Simulation summary

Q: What does r²SCAN+rVV10 give for AuI (P42/ncm)?
A: The formation energy per atom is -0.03 eV atom⁻¹.
Measurements on it find a formation enthalpy of 0.2 kcal/mol (298 K).

Q: What does DFT (r2SCAN) give for TiGaAl (I4₁/amd)?
A: The formation energy per atom is -0.48 eV atom⁻¹.